Within r2SCAN, LiAg$_{3}$In$_{2}$Cl$_{6}$ in C2, monoclinic is found to have an average distance d$_{avg}$ from Li to the 5 nearest atoms of 2.519 Å and an average distance d$_{avg}$ from Ag to the 5 nearest atoms of 2.687 Å.